{"compound": "tetragonal Ca5Si3", "space_group": "I4/mcm, no. 140", "system": "(001) slab, terminated by half a plane of Si, with 2 Ca beneath", "method": "r²SCAN", "outward relaxation of surface Si atoms relative to the slab center [angstrom]": -0.61}
{"compound": "monoclinic Pr2Ta2O7Cl2", "space_group": "C2/m, no. 12", "system": "(010) slab, Pr2Ta2O7Cl2-terminated, with Pr2Ta2O7Cl2 beneath", "method": "r²SCAN", "outward relaxation of surface Pr atoms relative to the slab center [angstrom]": -0.10, "outward relaxation of surface Ta atoms relative to the slab center [angstrom]": -0.13, "outward relaxation of surface Cl atoms relative to the slab center [angstrom]": 0.36}
{"compound": "monoclinic Ca3Au2Ga4", "space_group": "C2/m, no. 12", "system": "(20-1) slab, terminated by half a plane of Ca, with Au beneath", "method": "r²SCAN", "outward relaxation of surface Ca atoms relative to the slab center [angstrom]": -0.34}
{"compound": "tetragonal SrCuTeF", "space_group": "P4/nmm, no. 129", "system": "(101) slab, Te-terminated, with CuF beneath", "method": "r²SCAN", "outward relaxation of surface Te atoms relative to the slab center [angstrom]": 0.13}
{"compound": "B2 RhGa", "system": "(111) slab, terminated by half a plane of Rh, with Ga beneath", "method": "r²SCAN", "outward relaxation of surface Rh atoms relative to the slab center [angstrom]": -0.32}
{"compound": "monoclinic RbInS2", "space_group": "C2/c, no. 15", "system": "(111) slab, In-terminated, with 2 Rb beneath", "method": "r2SCAN+rVV10", "outward relaxation of surface In atoms relative to the slab center [angstrom]": -0.50}
{"compound": "orthorhombic Sr10Al4Si6O", "space_group": "Immm, no. 71", "system": "(100) slab, Sr10Al4Si6O-terminated, with Sr10Al4Si6O beneath", "method": "r²SCAN", "outward relaxation of surface Si atoms relative to the slab center [angstrom]": -0.29, "outward relaxation of surface O atoms relative to the slab center [angstrom]": 0.02, "outward relaxation of surface Al atoms relative to the slab center [angstrom]": 0.19}
{"compound": "orthorhombic RbBaMnO4", "space_group": "Pnma, no. 62", "system": "(001) slab, Ba-terminated, with 2 O beneath", "method": "r2SCAN+U", "outward relaxation of surface Ba atoms relative to the slab center [angstrom]": -0.25}